Compound  Space group  Theory  ΔHf [eV per atom]  experiment
orthorhombic GeLi2Se3  #36  r2SCAN  -0.90  -
trigonal Pt2Ru  #164  PBEsol  0.02  -
LiAs3O8  P21/c  HSE06  -1.27  -
cubic HfO2  -  HSE06  -3.56  HfO2 (phase not stated): formation enthalpy -1110 kJ/mol
orthorhombic CeNi3  #71  r2SCAN  -0.27  -
rhombohedral BiSn2Te  #166  PBEsol  -0.07  -
rhombohedral Ba5O15W4  #166  r²SCAN+rVV10  -2.81  -
orthorhombic Cu2NiSb2Zn  #24  r²SCAN+rVV10  -0.08  -
LiCa7Fe8Te8O48  P1  r²SCAN+U  -1.75  -
orthorhombic Fe3Pd13  #38  r2SCAN  -0.13  -
NbPd  P4/mmm  r2SCAN  -0.30  -
orthorhombic CaPbS2  #65  r²SCAN+rVV10  -1.56  -